First-principles data

## Al-doped polar orthorhombic HfO2 (Pca2₁) with Al on 12.5% of cation sites and charge-compensating vacancies on 3.12% of O sites, (001) film at +2% biaxial strain, one quasi-random Hf28Al4O62 cell, single domain, axis 1 the long one and 3 along the polarization as counted from fluorite
r2SCAN+rVV10 results
remark: not checked against measurements; a more distorted form of the stress-free polar phase is lower
piezoelectric constant d33,f of a clamped film (along its normal): -9.47 pm/V

## Y-doped polar orthorhombic Hf0.5Zr0.5O2 (Pca2₁) with Y on 6.25% of cation sites and charge-compensating vacancies on 1.56% of O sites, (001) film at 0% biaxial strain, one quasi-random Hf15Zr15Y2O63 cell, single domain, axis 1 the long one and 3 along the polarization as counted from fluorite
r2SCAN results
remark: not checked against measurements
piezoelectric constant d33,f of a clamped film (along its normal): -3.29 pm/V

## wurtzite GaN doped with 16.7% Gd on the cation sites, (0001) film at -3% biaxial strain, one quasi-random Ga40Gd8N48 cell, single domain
LDA results
remark: the same calculation in r2SCAN+rVV10 missed its lab check
piezoelectric constant d33,f of a clamped film (along its normal): 1.67 pm/V

## polar orthorhombic (Pca21) HfO2 with Ca on 3.12% of the cation sites and compensating vacancies on 1.56% of the O sites, (111) film at 0% biaxial strain, one quasi-random Hf31CaO63 cell, single domain, axis 1 the long one and 3 along the polarization as counted from fluorite
LDA results
remark: not checked against measurements
piezoelectric constant d33,f of a clamped film (along its normal): -1.47 pm/V

## polar o-phase of Hf0.5Zr0.5O2 (Pca2₁), (001) film at +3% biaxial strain, one quasi-random Hf16Zr16O64 cell, single domain, axis 1 the long one and 3 along the polarization as counted from fluorite
r2SCAN+rVV10 results
remark: not checked against measurements
piezoelectric constant d33,f of a clamped film (along its normal): -7.51 pm/V

## o-ZrO2 (Pca2₁, polar) with 3.12% of O sites vacant and uncompensated, (001) film at +2% biaxial strain, Zr32O62 cell, single domain, axis 1 the long one and 3 along the polarization as counted from fluorite
r2SCAN results
remark: not checked against measurements
piezoelectric constant d33,f of a clamped film (along its normal): -7.93 pm/V

## wurtzite ZnO, (0001) film at -1% biaxial strain, single domain
LDA results
remark: not checked against measurements; may be wrong, to judge by measurements
piezoelectric constant d33,f of a clamped film (along its normal): 4.63 pm/V

## Sr-doped polar orthorhombic ZrO2 (Pca2₁) with Sr on 3.12% of cation sites and charge-compensating vacancies on 1.56% of O sites, (111) film at +2% biaxial strain, one quasi-random Zr31SrO63 cell, single domain, axis 1 the long one and 3 along the polarization as counted from fluorite
r2SCAN results
remark: not checked against measurements
piezoelectric constant d33,f of a clamped film (along its normal): -1.07 pm/V

## Gd-doped polar orthorhombic ZrO2 (Pca2₁) with Gd on 12.5% of cation sites and charge-compensating vacancies on 3.12% of O sites, (111) film at 0% biaxial strain, one quasi-random Zr28Gd4O62 cell, single domain, axis 1 the long one and 3 along the polarization as counted from fluorite
r2SCAN results
remark: not checked against measurements; a more distorted form of the stress-free polar phase is lower; functionals disagree widely
piezoelectric constant d33,f of a clamped film (along its normal): -0.54 pm/V

## polar orthorhombic (Pca21) ZrO2 with Sr on 6.25% of the cation sites and compensating vacancies on 3.12% of the O sites, (001) film at -2% biaxial strain, one quasi-random Zr30Sr2O62 cell, single domain, axis 1 the long one and 3 along the polarization as counted from fluorite
r2SCAN+rVV10 results
remark: not checked against measurements; functionals disagree widely
piezoelectric constant d33,f of a clamped film (along its normal): -3.18 pm/V

## Sr-doped polar orthorhombic HfO2 (Pca2₁) with Sr on 6.25% of cation sites and charge-compensating vacancies on 3.12% of O sites, (001) film at 0% biaxial strain, one quasi-random Hf30Sr2O62 cell, single domain, axis 1 the long one and 3 along the polarization as counted from fluorite
LDA results
remark: not checked against measurements
piezoelectric constant d33,f of a clamped film (along its normal): -4.06 pm/V

## ZrO2 (polar orthorhombic, Pca2_1) co-doped with Al on 12.5% and Si on 6.25% of cation sites, with charge-compensating vacancies on 3.12% of the O sublattice, stress-free, one quasi-random Zr26Al4Si2O62 cell, single domain, axis 1 the long one and 3 along the polarization as counted from fluorite
PBEsol results
remark: not checked against measurements; the polar phase is strongly distorted
piezoelectric constant d33,f of a clamped film (along c): -4.56 pm/V

## w-AlN, (0001) film at -1% biaxial strain, single domain
LDA results
remark: not checked against measurements
piezoelectric constant d33,f of a clamped film (along its normal): 3.65 pm/V

## polar orthorhombic (Pca21) HfO2 with Ba on 6.25% of the cation sites and compensating vacancies on 3.12% of the O sites, (001) film at 0% biaxial strain, one quasi-random Hf30Ba2O62 cell, single domain, axis 1 the long one and 3 along the polarization as counted from fluorite
r2SCAN+rVV10 results
remark: not checked against measurements
piezoelectric constant d33,f of a clamped film (along its normal): -4.28 pm/V

## Sr-doped polar orthorhombic HfO2 (Pca2₁) with Sr on 3.12% of cation sites and charge-compensating vacancies on 1.56% of O sites, (111) film at -3% biaxial strain, one quasi-random Hf31SrO63 cell, single domain, axis 1 the long one and 3 along the polarization as counted from fluorite
LDA results
remark: not checked against measurements
piezoelectric constant d33,f of a clamped film (along its normal): -3.97 pm/V

## Gd-doped polar orthorhombic HfO2 (Pca2₁) with Gd on 6.25% of cation sites and charge-compensating vacancies on 1.56% of O sites, (001) film at -3% biaxial strain, one quasi-random Hf30Gd2O63 cell, single domain, axis 1 the long one and 3 along the polarization as counted from fluorite
LDA results
remark: not checked against measurements; functionals disagree widely
piezoelectric constant d33,f of a clamped film (along its normal): -1.95 pm/V